First-principles data

PBE predicts that rhombohedral PbMnSTe (R3m, No. 160) (remark: not the ground state) has a calculated energy band gap of 0.42 eV.